First-principles data

* amorphous Ta2O5 with 4.7 OH per nm², (dimethylamino)trimethylsilane adsorbed, 1.27 nm² cell, gas at 10 Pa: transition-state theory on rev-vdW-DF2//r²SCAN+rVV10 (remark: not checked against measurements; one patch of a glass that a learned potential made; the slab has a lower form) log10 of the equilibrium fractional coverage by the intact molecule at 250 °C, ignoring reactions -6.7
* the aqueous cleavage of the Si-Si bond of Si(SiH3)(CH3)(OH)-SiH3 (a cluster model of silicon with carbon) by OH⁻, 3 further explicit waters, etchant at 1 mol/L, associative path: PBE0-D3(BJ)/SMD//B3LYP-D4 (remark: this method missed its lab check; B3LYP-D4 and ωB97M-V disagree, so the saddle may be misplaced) ΔG‡ at 25 °C (maximum rise in G from the reactants or any prior minimum) 65.2 kJ mol⁻¹, log₁₀(k_TST/s⁻¹) per bond (25 °C, [etchant] = 1 M) 1.4
* single Na atom on freestanding 1H-WSe2 monolayer with an Se divacancy formed by removing the top and bottom Se atoms of one column, relaxed adsorption geometry: r²SCAN+rVV10 atoms-in-molecules (AIM) charge on Na 0.88 e, site-projected moment of Na (Hirshfeld scheme) 0.01 Bohr magnetons, M_tot 1 Bohr magnetons, d_min(Na–W) 3.28 Å
* orthorhombic Hf2Ni3Si4 (Cmce), geometry optimized at the r²SCAN level, axis convention a < c < b: LAK a-axis ρ₀λ figure of merit in the constant-mean-free-path approximation 14.4 ×10⁻¹⁶ Ω m², ρλ along the b axis at constant λ 39.8 ×10⁻¹⁶ Ω m², (ρ₀λ)_c, constant mean free path 19.6 ×10⁻¹⁶ Ω m², constant-mean-free-path ρλ (harmonic mean over the three principal axes) 20.6 ×10⁻¹⁶ Ω m²
* 4H-SiC, Re_Si, at the h site of Si, total magnetic moment 1 μ_B for q = 0 and 0 μ_B for q = -1: HISS (remark: such barriers missed their lab check, and real ones can be far lower) ΔEb for electron capture, q = 0 (classical, from potential energy curves along the configuration coordinate) 0.16 eV, activation barrier for capture of an electron at charge 0, Marcus model 0.14 eV
* corundum (Al2O3), Rh_Al, net magnetization 1 μB (q = +1), 0 μB (q = 0): HISS (remark: such values missed their lab check) classical (Franck-Condon) emission energy for radiative electron capture at charge +1 6.47 eV, E_opt (vertical), electron photoionization to the conduction band from charge 0 8.49 eV, classical (Franck-Condon) emission energy for radiative hole capture at charge 0 0.96 eV, vertical absorption energy for exciting a valence band electron to the defect at charge +1 2.98 eV
* amorphous Ga-Zn mixed oxide with a molar Ga-to-Zn ratio of 2:1, Ga atom (bonded to 4 O; 3.01 Å from the defect) at interstitial H (charge +1; as a hydroxyl; nearest metals Ga at 2.4 Å, Zn at 2.5 Å, Ga at 2.7 Å, Ga at 2.8 Å and Zn at 2.8 Å): r²SCAN (remark: such values missed their lab check; a learned potential made the glass) ⁷¹Ga quadrupole coupling constant (C_Q) 16.6 MHz, asymmetry parameter η of the electric field gradient tensor 0.18
* isolated neutral As–La atom pair, lowest-energy electronic solution found, vs. two non-interacting atoms: scalar-relativistic PBE0 (remark: not checked against measurements) interaction energy at a separation of 1.3 Å 65.39 eV, interaction energy at a separation of 1.4 Å 43.49 eV, interaction energy at a separation of 1.5 Å 28.42 eV, interaction energy at a separation of 1.6 Å 17.88 eV, interaction energy at a separation of 1.8 Å 5.554 eV, interaction energy at a separation of 2 Å -0.214 eV
* orthorhombic Pd2As (Cmc21), geometry optimized at the r²SCAN level, axis convention a < c < b: PBEsol ballistic conductance per unit area across the (001) plane 0.293 ×10¹⁵ S/m², ballistic conductance per unit area across the (100) plane 0.304 ×10¹⁵ S/m², ballistic conductance per unit area across the (010) plane 0.291 ×10¹⁵ S/m², ballistic conductance per unit area across the (110) plane 0.303 ×10¹⁵ S/m², ballistic conductance per unit area across the (101) plane 0.302 ×10¹⁵ S/m², ballistic conductance per unit area across the (011) plane 0.299 ×10¹⁵ S/m²
* SiO2 on Si0.75Ge0.25(110) strained to Si, O atom (bonded to 2 Si at 1.61 to 1.62 Å with an angle of 153°; 2.5 Å from the defect's centre; 4.9 Å into the amorphous SiO2 from the interface) at an O vacancy (charge 0; 5.5 Å into the amorphous SiO2 from the interface) in a stack: r²SCAN ΔSCF on HSE06 geometries (remark: atoms' shifts narrowly missed their lab check; one small model of the interface) change in the same atom's O 1s binding energy on introducing the defect -0.12 eV
* unsupported (001) nanosheet comprising 8 cationic layers of m-Hf0.5Zr0.5O2 (P21/c), alternating Hf/Zr layers, coverage of 2 H2O per 27 Å² surface cell on each side: one-shot HSE06 on r²SCAN+rVV10 orbitals and geometries (remark: not checked against measurements; sensitive to the arrangement of H; the k-mesh can miss a band edge) E_vac − E_VBM at the surface with the higher E_vac 7.24 eV, ionization energy (IE) on the side with the lower vacuum energy 6.94 eV, higher-vacuum-level-side electron affinity 1.75 eV, electron affinity of the surface with the lower vacuum level 1.45 eV, calculated electronic band gap (counting any surface states) 5.49 eV
* vitreous GeS2, one H2 molecule, energetically preferred site in one glass model, centered 3.38 Å from the nearest atom of the unperturbed network, closest approach H–S at 3.24 Å, guest at rest: r²SCAN+rVV10 (remark: a learned potential made the glass) net charge of the molecule from Bader analysis 0.00 e, intramolecular bond distance 0.747 Å, displacement of the most displaced atom of the amorphous host 0.05 Å, E_strain (glass) 0.00 eV